{"formula": "Cu3Al", "sg": "P63/mmc", "xc": "LDA", "remark": "doubtful: it includes the strain energy of another functional's geometry", "formation enthalpy [eV per atom]": -0.20, "lab value": "Cu3Al (phase not stated): formation enthalpy -16.8 kcal/mol, or -0.182 eV/atom (298 K)"}
{"formula": "Lu3Ni2Cd2Ga4", "sg": "Pmmn", "xc": "PBE", "formation enthalpy [eV per atom]": -0.36}
{"formula": "tetragonal CuGeOS", "sg": "P4/nmm", "xc": "r2SCAN", "remark": "doubtful: it includes the strain energy of another functional's geometry", "formation enthalpy [eV per atom]": -0.54}
{"formula": "monoclinic lead thiosilicate", "sg": "P2_1/m", "xc": "WC", "remark": "doubtful: it includes the strain energy of another functional's geometry", "formation enthalpy [eV per atom]": -0.61}